Computed values

| Compound | Space group | Case | Method | Result |
|---|---|---|---|---|
| Hf₂ZrNbS₈ | No. 164 | Se substitutional on S (site 1 of 4), sublattice concentration 1/24 | HSE06+D3(BJ) | substitutional energy 0.58 eV |
| PdZn₅ | No. 38 | (110) slab, 4.6 Å thick film | rev-vdW-DF2 | work function Φ 4.67 eV |
| CoPt₄Cu₃ | No. 1 | - | r²SCAN | magnetization M 0.31 μB per atom |
| CaMgP₂Se₆ | No. 146 | atomically thin sheet, thickness of 4 layers | LDA | ionization potential (IP) 6.37 eV |
| LaCuIrGe₂ | No. 119 | - | rev-vdW-DF2 | density of states within about 0.2 eV of the Fermi energy 0.643 states/eV per atom |
| TiPt₂ | No. 71 | - | HSE03+SOC | density of states within about 0.2 eV of the Fermi energy 0.424 states/eV per atom; Fermi-surface average of vF 5.279 10⁵ m/s |
| Ca₂ScCu₉ | No. 12 | - | PBEsol | volume per atom 14.9 Å³ per atom |
| UCuGa | P63/mmc | (10-10) surface, 15.8 Å film | PET-OMat-S (machine-learned potential) | surface energy 1.29 J/m^2 |
| BaMgBiF | No. 129 | - | PET-MAD-S 1.6 (machine-learned potential) | minimum optical phonon frequency ω_min at the Γ point (imaginary modes negative) 54.20 1/cm |
| Ca₂LaAlN | No. 123 | neutral La-on-Ca antisite defect, supercell size: 30 atoms, reference: pure elements | r²SCAN | formation energy E_f -0.75 eV |
| Hf₂Pd₉Sn | No. 123 | Au substitutional on Pd (site 1 of 4), sublattice concentration 1/18 | PET-OMat-S (machine-learned potential) | substitutional energy 0.76 eV |
| Ca₂MgZn₃ | No. 194 | Cd substitutional on Mg, sublattice concentration 1/6 | HSEsol | density of states within about 0.4 eV of the Fermi energy 0.427 states/eV per atom |